DFT results

According to PBE0-D3(BJ)/SMD//B3LYP-D4, the Si–Si cleavage step in silicon wet etching by aqueous HF2⁻ with NH4⁺ (cluster model SiHF2-SiH3) (3 further explicit waters, etchant at 1 mol/L, its parts already together, associative path) (remark: this method missed its lab check) has a maximum Gibbs energy rise from the reactants or any minimum to a later transition state at 25 °C of 68.6 kJ/mol and a log10 of the Eyring rate constant per bond (s⁻¹) at 25 °C and 1 M preassociated etchant of 0.8.
According to harmonic transition-state theory on r2SCAN+rVV10//rev-vdW-DF2, HCOOH* dissociation to CHOH* + O* on Cl/Mo(321) with 7.2 Cl atoms/nm² (1.11 nm² cell) (remark: the same calculation in rev-vdW-DF2 missed its lab check on clean surfaces' barriers; the layer rearranges into a higher form than its reference, and a lower one may exist) has a log10(k_1/s⁻¹), forward step, T = 200 °C of 9.1, a log10(k_1/s⁻¹), forward step, T = 300 °C of 9.8, a log10(k_1/s⁻¹), forward step, T = 400 °C of 10.3 and a log10 k_b (s⁻¹ per site, unit coverages) at 300 °C of 0.4.